r2SCAN+rVV10 gives non-crystalline SiAlHfOxNy (Si:Al:Hf = 50:32:18, O:N = 50:50) (remark: a learned potential made the glass; this method failed its lab check; its conductivities tend to be low) a κAF(100 K) of 0.361 W/mK, a κAF(150 K) of 0.560 W/mK, a κAF(200 K) of 0.714 W/mK, a κAF(250 K) of 0.831 W/mK, a κAF(400 K) of 1.04 W/mK and a κAF(500 K) of 1.11 W/mK.